Simulation summary

## HfIrPtNi (Pmmm)
HSE06 hybrid DFT results
remark: doubtful: the cells may be in different spin or electronic states, so their differences needn't come from the stated change
mean atomic volume: 15 Å^3/atom

## Mg<sub>3</sub>Nb<sub>2</sub>O<sub>8</sub> (C2/m), -3% uniaxial strain along [001]
MACE-MPA-0 (machine-learned potential) results
mean atomic volume: 12 Å^3/atom